{"compound": "ThSiO4", "space_group": "P21/c", "method": "r²SCAN, of the electrons alone, at long wavelengths", "optical index n": 1.947, "optical birefringence": 0.017, "lab value": "refractive index 1.9 (huttonite (monazite type), single crystal, at 589 nm, mean index, natural mineral)"}
{"compound": "Al2AsSe6Y", "space_group": "P1", "method": "r²SCAN, of the electrons alone, at long wavelengths", "optical index n": 2.606, "optical birefringence": 0.400}